DFT results

rearranged bare monoclinic ZrO2(001) after replacement of 2.8 O/nm² with 2 Cl each, removal of one surface atom as ZrCl4(g), surface area of 1.07 nm² per cell | HSE06//r²SCAN+rVV10 (remark: not checked against measurements; a rebuilt layer, which a real surface needn't reach; an upper bound) | removal energy at the easiest site found, with any ligands taken from the surface 3.23 eV
partially F-substituted Ge(111):H (one H per top Ge atom, 7.2 H nm⁻² exchanged for F), removal of one surface atom as GeF(g), surface area of 1.25 nm² per cell | r²SCAN+rVV10 (remark: not checked against measurements; an upper bound) | removal energy at the easiest site found, with any ligands taken from the surface 4.47 eV
initially bare Si(100), with buckled dimers (p(2×2)), after adsorbing 10.2 I per nm², removal of one surface atom as SiI3(g), 1.18 nm² cell | rev-vdW-DF2//r²SCAN+rVV10 (remark: not checked against measurements; a rebuilt layer, which a real surface needn't reach; an upper bound) | removal energy at the easiest site found, with any ligands taken from the surface 1.85 eV
I-covered InP(110) at a coverage of 4.1 I atoms/nm², starting from the clean surface, removal of one surface atom as InI(g), surface area of 1.47 nm² per cell | rev-vdW-DF2//r²SCAN+rVV10 (remark: not checked against measurements; a rebuilt layer, which a real surface needn't reach; an upper bound) | removal energy at the easiest site found, with any ligands taken from the surface 2.52 eV
(11-20) face of 4H-SiC, initially bare, after uptake of 7.5 O per square nanometre, removal of one surface atom as SiO(g), surface area of 1.07 nm² per cell | r²SCAN+rVV10 (remark: not checked against measurements; a rebuilt layer, which a real surface needn't reach; an upper bound) | removal energy at the easiest site found, with any ligands taken from the surface 5.62 eV
rearranged form of bare C54-TiSi2(001), after adsorbing 3.8 O per nm², removal of one surface atom as TiO2(g), 1.57 nm² cell | r²SCAN+rVV10 (remark: not checked against measurements; a rebuilt layer, which a real surface needn't reach; an upper bound) | removal energy at the easiest site found, with any ligands taken from the surface 7.27 eV
clean (110) surface of rutile-phase SnO2 following HBr adsorption to a coverage of 7.0 molecules/nm², removal of one surface atom as H2O(g), surface area of 1.29 nm² per cell | r²SCAN+rVV10 (remark: not checked against measurements; a rebuilt layer, which a real surface needn't reach; an upper bound; sensitive to the slab's thickness) | removal energy at the easiest site found, with any ligands taken from the surface 0.63 eV
O-covered GaAs(110) at a coverage of 8.9 O atoms/nm², starting from the clean surface, removal of one surface atom as Ga(g), surface area of 1.35 nm² per cell | HSE06//r²SCAN+rVV10 (remark: not checked against measurements; a rebuilt layer, which a real surface needn't reach; an upper bound) | removal energy at the easiest site found, with any ligands taken from the surface 5.45 eV
α-quartz SiO2(10-10) with 7.6 vicinal silanols per nm², after adsorbing 3.1 HF per nm², removal of one surface atom as H2O(g), 1.31 nm² cell | RPBE//r²SCAN+rVV10 (remark: not checked against measurements; an upper bound) | removal energy at the easiest site found, with any ligands taken from the surface 0.09 eV
AlN(0001) with 75% of the surface Al atoms terminated by OH and 25% by H2O, after adsorption of 6.0 HF/nm², removal of one surface atom as NH3(g), surface area of 1.00 nm² per cell | rev-vdW-DF2//r²SCAN+rVV10 (remark: not checked against measurements; a rebuilt layer, which a real surface needn't reach; an upper bound; the polar slab has an unscreened field; the starting surface has a lower form) | removal energy at the easiest site found, with any ligands taken from the surface 0.73 eV
rearranged form of amorphous Al2O3 with F, after adsorbing 5.4 HF per nm², removal of one surface atom as H2O(g), 1.11 nm² cell | rev-vdW-DF2//r²SCAN+rVV10 (remark: not checked against measurements; a rebuilt layer, which a real surface needn't reach; an upper bound; one patch of a glass that a learned potential made) | removal energy at the easiest site found, with any ligands taken from the surface 1.13 eV
initially bare Co(0001), after adsorbing 4.8 H per nm², removal of one surface atom as Co(g), 0.63 nm² cell | r²SCAN+rVV10 (remark: not checked against measurements; an upper bound) | removal energy at the easiest site found, with any ligands taken from the surface 6.36 eV